First-principles data

crystal; system; functional; remark; Arrhenius activation energy for reaction from the adsorbed state (400 °C) [eV]; log10 of the surface reaction rate constant relative to the adsorbed state, k in s⁻¹, T = 400 °C; log10 of the reactive uptake coefficient at 400 °C
bare TiSi2(001) in the C54 phase; "reaction [C4H9S]* + MoO2Cl2 → Cl* + [C4H9S]MoO2Cl at a full inhibitor layer of butanethiol (bound by BuSH → C4H9S* + H*; 5.1 per nm²), lateral cell area 1.57 nm², under 10 Pa of gas"; transition-state theory on optB88-vdW//r2SCAN+rVV10; "not checked against measurements; from a constrained structure, not a true saddle; the slab has a lower form; the true top may be higher; with estimated vibrations"; 1.04; 2.6; -9.1